Simulation summary

PBE run on Sb2STe2, two-dimensional structure finished: unit-cell parameter a = 4.185 Å, average nearest-neighbor distance = 2.922 Å, separation of the outermost nuclei along the surface normal = 7.154 Å
PBE run on half-Heusler LuPtBi (space group F-43m) (remark: without LO-TO splitting) finished: ω_max(Γ) = 130 cm-1